tetragonal Bi1 La2 Pb1(001) surface (I4<sub>1</sub>/amd)
functional: RPBE
remark: on the La side of (001), next to La and Pb, at a higher saddle than the lowest, with the bond at 2.10 Å
N<sub>2</sub> dissociation TS energy (RPBE): 1.14 eV